Calculated properties

crystal	space group	functional	remark	result
Nb2AlC(0001) (P63/mmc)/AlN(0001)A (P63mc) interface	-	r²SCAN+rVV10 with HSE06 band edges	this method failed a lab check: a barrier's change between two metals on one substrate	electron barrier height 2.54 eV; hole barrier height 3.11 eV
P63/mmc InSe(0001) on P-4m2 AlInAs2(100) [zincblende (110)]	-	r²SCAN+rVV10	-	interfacial work of separation 0.202 J m-2; shortest interatomic distance across the interface 3.44 Å; interface dipole Δ -0.0211 eV
Pt(111) (Fm-3m) on Ta2Ni(110) (I4/mcm)	-	r²SCAN+rVV10	-	interfacial work of separation 6.32 J m-2; shortest interatomic distance across the interface 2.58 Å; work function difference (Pt minus Ta2Ni) 1.80 eV
Fm-3m Mg2Si(111) on Fm-3m Be2C(111)	-	r²SCAN+rVV10 with HSE06 band edges	-	valence band offset (Mg2Si relative to Be2C) 0.00403 eV; conduction band offset (Mg2Si relative to Be2C) -1.37 eV
RbCaF3(110) (Pm-3m) on LaYO3(001) (Pnma)	-	r²SCAN+rVV10	-	interfacial work of separation 1.81 J m-2; shortest interatomic distance across the interface 2.25 Å
LiF(100) (Fm-3m)/BaZrO3(100) (Pm-3m) stack	-	r²SCAN+rVV10 with HSE06 band edges	-	valence band offset (LiF relative to BaZrO3) -3.37 eV; conduction band offset (LiF relative to BaZrO3) 3.80 eV
LiI(111) (Fm-3m)/MgB4(100) (Pnma) stack	-	r²SCAN+rVV10 with HSE06 band edges	-	valence band offset (LiI relative to MgB4) -2.73 eV; conduction band offset (LiI relative to MgB4) 1.56 eV
GaSb–InxAl1−xAs (x = 0.0625) heterointerface grown on In0.553Ga0.447As(110)	-	HSE06+SOC	-	conduction band offset (In0.0625Al0.9375As relative to GaSb) 0.0805 eV; valence band offset (GaSb relative to In0.0625Al0.9375As) 1.30 eV; calculated band gap of GaSb 0.402 eV; calculated band gap of In0.0625Al0.9375As 1.79 eV
ScNi2(110) (Fd-3m) on PbZrO3(100) (Pbam)	-	r²SCAN+rVV10	this method failed a lab check: work of separation	interfacial work of separation 2.86 J m-2
LaS(100) (Fm-3m) on SrS(100) (Fm-3m)	-	r²SCAN+rVV10	-	shortest interatomic distance across the interface 2.96 Å; interface dipole Δ -0.00634 eV
SrThN2	R-3m	HSE	-	calculated smallest direct gap 1.90 eV
MgO(100) (Fm-3m) on ZnS(110) (F-43m)	-	r²SCAN+rVV10	-	interfacial work of separation 0.341 J m-2; shortest interatomic distance across the interface 2.79 Å; interface dipole Δ -0.293 eV